DFT-PBEsol run on C diffusion along the (21-31) twin boundary in hcp Ru (remark: the same calculation in r2SCAN missed its lab check) finished: energy of the substitutional C above the most stable state of C there = 1.52 eV, energy of the interstitial C above the most stable state of C there = 0.00 eV
DFT-r2SCAN run on C diffusion along the fcc Cu Σ3[1-10](111) STGB (remark: this method missed its lab check) finished: energy of the substitutional C above the most stable state of C there = 1.05 eV, energy of the interstitial C above the most stable state of C there = 0.00 eV